Within rev-vdW-DF2 on r²SCAN+rVV10 geometries, one NH3 molecule in amorphous SiCN:H with a hydrogen content of 21 at.% (simulation cell Si46N32C26H28) (remark: not checked against measurements; the glass is a bond-switching model; for the intact gas, which may also react with the glass; in some cells counted from a lower form of the glass) is found to have an energy of solution at the energetically preferred site (w.r.t. the free gas, negative means bound, median of 5 model cells) of -0.54 eV.